Computed values

compound & space group & system & experiment & functional & calculated band gap [eV] \\
\hline
Sn2Ge2STe3 & Pm & - & - & HSE06 & 0.83 \\
Zr$_{6}$MoRh & No. 139 & - & - & HSE06 & 0.00 \\
(010)-oriented Sr$_{2}$CaGa$_{2}$Ge$_{2}$ surface & No. 71 & thickness t = 6.9 Å & - & optB88-vdW & 0.00 \\
Na5Cl4Br & C2/m & (010) surface, 6.0 Å film & - & HISS & 5.56 \\
(100)-oriented Ag$_{7}$Al surface & No. 139 & thickness t = 6.1 Å & - & HSEsol & 0.00 \\
(100)-oriented MgZnO$_{2}$ surface & No. 33 & thickness t = 11.3 Å & Mg0.5Zn0.5O (alloy): band gap 4.5 eV (film) & HSE06 & 3.59 \\
MgHg2SeTe2 & Cm & (010) surface, 4.5 Å film & - & HSE06 & 2.47 \\
(11$\bar{2}$0)-oriented ScAuIn surface & No. 187 & thickness t = 11.6 Å & - & r2SCAN+SOC & 0.00 \\
(110)-oriented IrNi$_{3}$ surface & No. 123 & thickness t = 7.3 Å & - & HSE06 & 0.00 \\
NaO$_{4}$I & No. 15 & - & - & HSE06 & 3.85 \\
(110)-oriented CuSnSb surface & No. 216 & thickness t = 9.1 Å & - & HISS & 0.00 \\
(110)-oriented MnRhTe surface & No. 216 & thickness t = 8.6 Å & - & HSE06 & 0.00 \\
BaAg4As2 & P42/mnm & (001) surface, 6.4 Å film & - & HSE06 & 0.00 \\
ScRh$_{6}$Ga$_{5}$ & No. 65 & - & - & HISS & 0.00 \\
(101)-oriented Zr$_{2}$Sn surface & No. 139 & thickness t = 13.8 Å & - & HSE06 & 0.00 \\
LiScAuAl & F-43m & - & - & HSE06 & 0.64 \\